Calculated properties

| compound | system | functional | net spin moment [μB per atom] |
|---|---|---|---|
| NiHfSc | thin (001)-oriented layer, thickness: approx. 8 Å, indexing: ordered cell, substitution: Ti for outermost Sc | r2SCAN | 0.25 |